{"formula": "ZrSiO4", "sg": "I41/amd", "case": "interstitial Ni", "xc": "HSE06", "remark": "a lower state may be missing; less sure for a partly filled d or f shell; the carriers may be the host's own; a charge may not be stable; the host's gap may be too narrow; this method missed its lab check", "(-2/0) thermodynamic transition level above the valence band edge [eV]": 5.88, "(-2/0) thermodynamic transition level below the conduction band edge [eV]": 0.57}
{"formula": "cubic TiSrO3", "case": "Re substitutional on Ti (ReTi)", "xc": "HSE06", "remark": "spin-orbit coupling matters here, and is left out; a less sure level; less sure for a partly filled d or f shell; the host's gap is unsure", "(+2/+3) thermodynamic transition level above the valence band edge [eV]": 2.05, "(+2/+3) thermodynamic transition level below the conduction band edge [eV]": 1.28}
{"formula": "HfSiO4", "sg": "I4_1/amd, No. 141", "case": "W at an interstitial site (W_i)", "xc": "r2SCAN with HSE06 band edges", "remark": "a lower state may be missing; spin-orbit coupling matters here, and is left out; less sure for a partly filled d or f shell; an unsure finite-size correction; a charge may not be stable; the host's gap may be too narrow", "(+4/+5) thermodynamic transition level above the valence band edge [eV]": 2.51, "(+4/+5) thermodynamic transition level below the conduction band edge [eV]": 4.74, "(+3/+4) thermodynamic transition level above the valence band edge [eV]": 2.62, "(+3/+4) thermodynamic transition level below the conduction band edge [eV]": 4.63}
{"formula": "B adatom on a freestanding 2H-MoSe2 monolayer", "xc": "r2SCAN+rVV10 + spin-orbit coupling", "remark": "the same atoms are lower as another defect; such values missed their lab check", "(-1/0) thermodynamic transition level above the valence band edge [eV]": 1.50, "(-1/0) thermodynamic transition level below the conduction band edge [eV]": -0.03, "position of the 0/-1 defect transition level relative to E_vac [eV]": -3.98}
{"formula": "zinc-blende ZnS", "sg": "F-43m", "case": "Sb on Zn's site", "xc": "DD-RSH-CAM", "remark": "a charge may not be stable", "(-2/-1) thermodynamic transition level above the valence band edge [eV]": 4.09, "(-2/-1) thermodynamic transition level below the conduction band edge [eV]": 0.00}
{"formula": "ZrHfO4", "sg": "Pc, No. 7", "case": "C-Y pair (CO–YHf), atomically ordered alloy, global-minimum geometry for each charge state q", "xc": "HSE06", "remark": "its two charges lie on unlike sites or axes; not checked against measurements", "(-1/+1) thermodynamic transition level above the valence band edge [eV]": 3.29, "dε(+1/-1)/dP, referenced to the VBM [meV/GPa]": -2, "d[E_C − ε(+1/-1)]/dP [meV/GPa]": 13}
{"formula": "Cu2O", "sg": "Pn-3m", "case": "interstitial H, net spin 0 μB at charge +1 and 1 μB at charge 0, in a metastable form at charge 0", "xc": "HISS", "remark": "this method missed its lab check", "(0/+1) thermodynamic transition level above the valence band edge [eV]": 1.77, "(0/+1) thermodynamic transition level below the conduction band edge [eV]": 1.08}
{"formula": "an extra Pt atom in amorphous Al2O3", "case": "mean over cells' lowest sites", "xc": "PBEsol on r2SCAN geometries", "remark": "not checked against measurements; a learned potential made the glass", "(0/+2) thermodynamic transition level above the valence band edge [eV]": 1.33, "(-1/0) thermodynamic transition level above the valence band edge [eV]": 3.41}
{"formula": "rutile TiO2", "sg": "P4_2/mnm, No. 136", "case": "Co substitutional on Ti (CoTi)", "xc": "r2SCAN with HSE06 band edges", "remark": "less sure for a partly filled d or f shell; the host's gap is unsure; this method missed its lab check", "(0/+1) thermodynamic transition level above the valence band edge [eV]": 0.56, "(0/+1) thermodynamic transition level below the conduction band edge [eV]": 2.81}
{"formula": "sapphire (Al2O3)", "case": "Ta substitutional on Al (TaAl), net spin moment: 3 μB for charge -1, 2 μB for charge -2", "xc": "HSE06", "(-2/-1) thermodynamic transition level above the valence band edge [eV]": 7.79, "(-2/-1) thermodynamic transition level below the conduction band edge [eV]": 0.33}
{"formula": "Al8SbAs7", "sg": "F-43m, No. 216", "case": "Fe at an interstitial site (Fe_i), ordered alloy", "xc": "HSE06", "remark": "a lower state may be missing; less sure for a partly filled d or f shell; a charge may not be stable; this method missed its lab check", "(+1/+2) thermodynamic transition level above the valence band edge [eV]": 0.06, "(+1/+2) thermodynamic transition level below the conduction band edge [eV]": 1.60}
{"formula": "β-Ga2O3", "sg": "C2/m, No. 12", "case": "C-Ca pair (CO–CaGa), ground-state structure at each charge state q", "xc": "HSE06", "remark": "the pair may not be bound; its two charges lie on unlike sites or axes; not checked against measurements", "(-2/0) thermodynamic transition level above the valence band edge [eV]": 3.66, "dε(0/-2)/dP, referenced to the VBM [meV/GPa]": 26, "d[E_C − ε(0/-2)]/dP [meV/GPa]": 21}
{"formula": "Si-I", "case": "S-S pair (SSi–SSi), ground-state structure at each charge state q", "xc": "DD-r2SCAN", "(0/+1) thermodynamic transition level above the valence band edge [eV]": 0.95, "dε(+1/0)/dP, referenced to the VBM [meV/GPa]": -10, "d[E_C − ε(+1/0)]/dP [meV/GPa]": -7}
{"formula": "rhombohedral YOF", "sg": "R-3m", "case": "Pd on Y's site", "xc": "DD-RSH-CAM", "remark": "less sure for a partly filled d or f shell; the host's gap may be too wide", "(-1/0) thermodynamic transition level above the valence band edge [eV]": 2.58, "(-1/0) thermodynamic transition level below the conduction band edge [eV]": 5.95, "(-2/-1) thermodynamic transition level above the valence band edge [eV]": 5.06, "(-2/-1) thermodynamic transition level below the conduction band edge [eV]": 3.47, "(-3/-2) thermodynamic transition level above the valence band edge [eV]": 6.67, "(-3/-2) thermodynamic transition level below the conduction band edge [eV]": 1.86}
{"formula": "B-Nb2O5", "case": "Pt substitutional on Nb (PtNb)", "xc": "r2SCAN with HSE06 band edges", "remark": "spin-orbit coupling matters here, and is left out; less sure for a partly filled d or f shell; the host's gap is unsure", "(+1/+2) thermodynamic transition level above the valence band edge [eV]": 1.01, "(+1/+2) thermodynamic transition level below the conduction band edge [eV]": 3.05, "(0/+1) thermodynamic transition level above the valence band edge [eV]": 1.30, "(0/+1) thermodynamic transition level below the conduction band edge [eV]": 2.76, "(-1/0) thermodynamic transition level above the valence band edge [eV]": 1.61, "(-1/0) thermodynamic transition level below the conduction band edge [eV]": 2.45}
{"formula": "zinc-blende GaAs", "sg": "F-43m", "case": "O on As's site next to a vacancy of Ga, net spin 1 μB at charge -1 and 0 μB at charge -2", "xc": "r2SCAN", "remark": "this method missed its lab check", "(-2/-1) thermodynamic transition level above the valence band edge [eV]": 0.35, "(-2/-1) thermodynamic transition level below the conduction band edge [eV]": 0.60}